Calculated properties

With DFT-r2SCAN, we obtain for the (100) surface of Nb5Co (Cmmm) (no spin) a surface energy of 2.24 J/m2.
Calculations on the (11-1) face of N-wollastonite (YSiO$_{2}$N) (C2/c) with DFT-r2SCAN yield a surface energy of 1.40 J/m2.
With DFT-r2SCAN, we obtain for an As1 Cu3 S4(010) slab (Pmn2$_{1}$) a surface energy of 0.29 J/m2.
With DFT-r2SCAN, we obtain for an O1 Sn1 Ta1 Ti6(112) slab (Pmn2$_{1}$) a surface energy of 2.05 J/m2.
Calculations on the (111) surface of Co2Fe2O3N (Cmm2) with DFT-r2SCAN yield a surface energy of 1.05 J/m2.
Calculations on a CaCu5-type ThCo$_{5}$(11-21) slab with DFT-r2SCAN yield a surface energy of 1.86 J/m2.
With DFT-r2SCAN, we obtain for a Bi3 Pd2(10-10) slab (P6$_{3}$/mmc) a surface energy of 0.48 J/m2.
Calculations on the (0001) surface of Sn3Se4 (R-3m) with r2SCAN+rVV10 yield a surface energy of 0.17 J/m2.
With DFT-r2SCAN, we obtain for a Ni6 Ru1 Zn1(111) slab (Fm-3m) a surface energy of 2.05 J/m2.
With r2SCAN+rVV10, we obtain for a Ba2 Ge2 Mg1 O7(110) slab (P-42$_{1}$m) a surface energy of 1.19 J/m2.
With r2SCAN+rVV10, we obtain for an Ac1 O1(10-13) slab (P-3m1) a surface energy of 0.73 J/m2.
Calculations on the (10-14) surface of FeMoN2 (P63/mmc) with DFT-r2SCAN yield a surface energy of 2.22 J/m2.
Calculations on an Al6 Ba4 O12 Te1(310) slab (I-43m) with DFT-r2SCAN (remark: perhaps lowered by a distortion) yield a surface energy of 1.26 J/m2.
Calculations on a sulvanite-type Cu$_{3}$TaS$_{4}$(100) slab with DFT-r2SCAN yield a surface energy of 0.49 J/m2.
Calculations on a type-I clathrate Ba$_{4}$Zn$_{3}$Si$_{20}$(210) slab with DFT-r2SCAN yield a surface energy of 0.94 J/m2.
Calculations on a B7 Be1 La2(110) slab (Pnma) with r2SCAN+rVV10 yield a surface energy of 2.28 J/m2.
With DFT-r2SCAN, we obtain for a Ba1 Ni2 P4(321) slab (I4/mmm) (treated as non-magnetic) a surface energy of 0.69 J/m2.
With DFT-r2SCAN, we obtain for a Na1 O3 W1(211) slab (Pm-3m) a surface energy of 1.45 J/m2.
With r2SCAN+rVV10, we obtain for a F8 S1(11-23) slab (R-3) (remark: perhaps lowered by a distortion) a surface energy of 0.05 J/m2.
Calculations on a Cu1 Mn1 S2(11-20) slab (R3m) with DFT-r2SCAN yield a surface energy of 0.45 J/m2.
Calculations on a N2 Ti1 Zn1(203) slab (P2$_{1}$) with r2SCAN+rVV10 yield a surface energy of 1.81 J/m2.
With DFT-r2SCAN, we obtain for the (0001) surface of NiAl6TiO12 (R3c) (remark: may be polar) a surface energy of 1.84 J/m2.
Calculations on an Al10 F2 Mg1 Na2 O16(0001) slab (P3m1) with DFT-r2SCAN yield a surface energy of 0.29 J/m2.
With DFT-r2SCAN, we obtain for a C2 Nb1 W1(10-10) slab (P6$_{3}$/mmc) a surface energy of 2.23 J/m2.
Calculations on an Al3 O6 Ru1(0001) slab (R3) with DFT-r2SCAN (remark: may be polar) yield a surface energy of 1.73 J/m2.
With DFT-r2SCAN, we obtain for the (331) surface of Y2RuAl (Fm-3m) a surface energy of 1.21 J/m2.
With DFT-r2SCAN, we obtain for a Ba1 Na1 O6 Ta1 Ti1(210) slab (F-43m) a surface energy of 1.29 J/m2.
With DFT-r2SCAN, we obtain for the (110) surface of Ni21B20 (C2/m) (no spin) a surface energy of 1.66 J/m2.
Calculations on the (210) surface of Sc7Ga(AsO4)8 (P-4m2) with DFT-r2SCAN yield a surface energy of 0.86 J/m2.
Calculations on a Nb2 O15 Sr4 Ti3(01-12) slab (R-3m) with DFT-r2SCAN (remark: may be polar) yield a surface energy of 1.56 J/m2.
With r2SCAN+rVV10, we obtain for an Al9 In1 Mg5 Te20(120) slab (I-4) a surface energy of 0.56 J/m2.
Calculations on a Nb3 Ta4 Te14(20-1) slab (C2/m) with r2SCAN+rVV10 yield a surface energy of 0.23 J/m2.